Crystal	Symmetry	Functional	Remark	Debye temperature ΘD from the average sound velocity [K]
PbSn3Te2Se2	No. 65	r2SCAN	-	221.2
CaCu2Au2Al8	No. 12	MACE-MPA-0 (machine-learned potential)	-	355.1
MgAs2	No. 33	r2SCAN	-	261.4
Li4BaBi2	No. 166	PBEsol	-	222.6
Sc6SiSe5	No. 12	PBEsol	-	390.7
BeZnTe2	No. 156	PBEsol	-	265.6
Ca3Ni2Ga4	No. 12	PBEsol	-	273.5
FeNi4Al3	No. 65	PBEsol	not the ground state	448.0